Simulation summary

Compound	Method	Remark	Specific heat capacity in the harmonic approximation at 100 K [J/g·K]	Specific heat capacity in the harmonic approximation at 150 K [J/g·K]	Specific heat capacity in the harmonic approximation at 200 K [J/g·K]	Specific heat capacity in the harmonic approximation at 250 K [J/g·K]	Specific heat capacity in the harmonic approximation at room temperature [J/g·K]	Specific heat capacity in the harmonic approximation at 400 K [J/g·K]
a-B-Si-O (cation ratio B:Si = 51:49)	r²SCAN+rVV10	a learned potential made the glass	0.301	0.451	0.582	0.697	0.797	0.957
a-La-Hf-O (cation ratio La:Hf = 59:41)	r²SCAN+rVV10	a learned potential made the glass	0.146	0.207	0.251	0.281	0.302	0.327
amorphous tin-selenium (7 at.% Sn and 93 at.% Se)	r²SCAN+rVV10	a learned potential made the glass	0.224	0.260	0.277	0.287	0.292	0.297
amorphous Ti33Bi31Ta24La12 oxide	r²SCAN+rVV10	a learned potential made the glass	0.150	0.216	0.265	0.301	0.328	0.362